{"formula": "Be-doped rock-salt SrO (1 Be replacing Sr in 16 formula units)", "case": "stress-free, space group R3m, pseudocubic axes a ≤ b ≤ c", "xc": "DFT-LDA", "remark": "not checked against measurements; includes local shifts around the defects", "site-averaged Sr polar displacement δ_a [Å]": 0.039, "b component of the average Sr polar displacement [Å]": 0.039, "average polar displacement of Sr along c [Å]": 0.039, "ionic polarisation using formal charges [μC cm⁻²]": 13.7}